First-principles data

According to HSE06 on r²SCAN geometries, an In atom (bonded to 5 O; 2.90 Å from the defect) at an O vacancy (charge 0; the missing O was bonded to 1 In, 1 Ga and 1 Zn; nearest metals In at 1.8 Å, Zn at 1.9 Å, Ga at 2.3 Å, In at 2.9 Å and In at 3.5 Å) in a-InGaZnO4 (remark: such values missed their lab check, which had only other elements; a learned potential made the glass) has a ¹¹⁵In NMR quadrupolar coupling parameter C_Q of 288 MHz.